Formula & Symmetry & System & Theory & Remark & Result \\
\hline
Zr3Bi2Sb & Cmcm & - & r2SCAN+rVV10, for the best-conducting or the mean polarisation & - & Epl of the lowest plasmon mode (best-conducting or average polarization) 16.89 eV \\
orthorhombic SrNbO3 & - & - & r2SCAN, for the best-conducting or the mean polarisation & - & Epl of the lowest plasmon mode (best-conducting or average polarization) 2.22 eV \\
ZrRuRhCu & F-43m & wavelength: 633, thickness: 10 & r2SCAN, for the best-conducting or the mean polarisation & - & Epl of the lowest plasmon mode (best-conducting or average polarization) 13.63 eV \\
BaCdBiAs & I4/mmm & - & r2SCAN+rVV10, for the best-conducting or the mean polarisation & above a zero of ε1 at 1.76 eV that is too damped to count & Epl of the lowest plasmon mode (best-conducting or average polarization) 11.83 eV \\
MnP-type PdSi & Pnma & - & r2SCAN, for the best-conducting or the mean polarisation & - & Epl of the lowest plasmon mode (best-conducting or average polarization) 19.68 eV \\
Zr2Cu & I4/mmm & - & r2SCAN+rVV10, for the best-conducting or the mean polarisation & above a zero of ε1 at 0.90 eV that is too damped to count & Epl of the lowest plasmon mode (best-conducting or average polarization) 15.69 eV \\
Ca2Tl8N & P-3m1 & wavelength: 633, thickness: 10 & r2SCAN+rVV10, for the best-conducting or the mean polarisation & - & Epl of the lowest plasmon mode (best-conducting or average polarization) 10.31 eV \\
NaGa4 & I4/mmm & wavelength: 221, thickness: 10 & r2SCAN, for the best-conducting or the mean polarisation & above a zero of ε1 at 1.38 eV that is too damped to count & Epl of the lowest plasmon mode (best-conducting or average polarization) 13.31 eV \\
BaRhN & P4/mmm & wavelength: 633, thickness: 10 & r2SCAN+D3, for the best-conducting or the mean polarisation & - & Epl of the lowest plasmon mode (best-conducting or average polarization) 10.77 eV; photon energy at which the imaginary part of the interband dielectric function reaches 1 (highest-conductivity polarization or polarization average) 1.17 eV \\
BaIn3Sn & I4mm & wavelength: 250, thickness: 10 & PBEsol, for the best-conducting or the mean polarisation & - & Epl of the lowest plasmon mode (best-conducting or average polarization) 10.40 eV \\
ZrNb3Al2C2 & P3m1 & wavelength: 450, thickness: 10 & PBEsol, for the best-conducting or the mean polarisation & - & Epl of the lowest plasmon mode (best-conducting or average polarization) 19.48 eV \\
ZrNbSi & Pnma & - & r2SCAN, for the best-conducting or the mean polarisation & - & Epl of the lowest plasmon mode (best-conducting or average polarization) 18.59 eV \\